When BaAuAs2 [Cmcm] is calculated with SevenNet-l3i5 (machine-learned potential), the formation energy is -0.7 eV/atom.

We ran r²SCAN+rVV10 on CaPtSn [P4/nmm] and found that its formation energy is -0.8 eV/atom.

We ran PBEsol+D3(BJ) on Ag2ZnPbS4 [I-4] and found that its formation energy is -0.3 eV/atom.

When Zr4Si2CN [P-3m1] is calculated with LDA, the formation energy is -1.1 eV/atom.